Simulation summary

At the r²SCAN level, C2SiTi in P-4m2 shows an electron effective mass of 0.52 electron masses. According to TASK, Ca2SSe2Sn in Imm2 has an electron effective mass of 0.17 electron masses. At the optPBE-vdW level, H3I3S3TiZr2 in Cm shows an electron effective mass of 1.34 electron masses. According to PBEsol, NaKHgTe in F-43m has an electron effective mass of 0.27 electron masses. According to HSEsol, Cl5CoFSn in P1 has an electron effective mass of 0.62 electron masses. At the PBEsol level, ordered In0.2Al0.8As0.8Sb0.2 in R3m shows an electron effective mass of 0.08 electron masses. At the r²SCAN level, Al5N6Sc in P3m1 shows an electron effective mass of 0.99 electron masses. According to PBEsol, Li3F2Cl in P-3m1 has an electron effective mass of 0.76 electron masses. According to PBEsol, B4N3P in Pm has an electron effective mass of 0.42 electron masses. At the r²SCAN level, Cl5NbRb2Se in I4mm (remark: doubtful) shows an electron effective mass of 2.06 electron masses. According to r²SCAN, ordered Sr0.5Ca0.5GeTe0.5S1.5 in Pm has an electron effective mass of 0.62 electron masses. According to TASK, AuLaPbSeTe2 in Cmcm has an electron effective mass of 0.28 electron masses. At the PBEsol level, ordered Pb2CdSe1.5S0.5Te in Cm (remark: doubtful: the gap is so narrow that the bands may be inverted) shows an electron effective mass of 0.21 electron masses. According to MS-PBEl, Cs2N2S in R-3m has an electron effective mass of 1.49 electron masses. At the r²SCAN+D4 level, ordered Mg0.5Cd0.5HOCl in P3m1 shows an electron effective mass of 0.41 electron masses. At the r²SCAN level, RbCdYBr3Cl3 in P1 shows an electron effective mass of 0.69 electron masses.